* Ca2O6Os (space group P-3): EV93 (remark: doubtful) average high-frequency dielectric constant 7.572, long-wavelength index of refraction (isotropic average) 2.752
* La2NaS6Ta (space group R3): DFT-PBEsol average high-frequency dielectric constant 7.805, long-wavelength index of refraction (isotropic average) 2.794, extraordinary minus ordinary refractive index 0.021
* Be3S5SeZn3 (space group P3m1), (0001) in-plane biaxial strain of -1%: r2SCAN+D3(BJ) average high-frequency dielectric constant 5.350, long-wavelength index of refraction (isotropic average) 2.313, extraordinary minus ordinary refractive index 0.046
* BaAg2HfSe4 (space group I222): DFT-r2SCAN average high-frequency dielectric constant 6.523, long-wavelength index of refraction (isotropic average) 2.554